First-principles data

## LaIrSi3 (space group I4mm), neutral La vacancy, 25-atom cell
DFT (r2SCAN) results
mean outward shift of the defect site's first shell of neighbours: -0.068 Å
largest shift of a host atom: 0.140 Å